Calculated properties

GeSc$_2$Se$_2$Te$_2$ (Imm2, orthorhombic), biaxially strained by -1% in the (001) plane; r2SCANh; calculated smallest direct gap: 0.934 eV
ordered Sc$_{0.75}$Al$_{0.25}$N (R-3m, rhombohedral); r²SCAN; calculated smallest direct gap: 1.912 eV
SnGeSiN$_4$ (Cm, monoclinic), biaxially strained by -1% in the (001) plane; GGA-PBEsol; calculated smallest direct gap: 1.122 eV
ordered ZnS$_{0.5}$Se$_{0.5}$ (R3m, rhombohedral); GGA-PBEsol; calculated smallest direct gap: 1.424 eV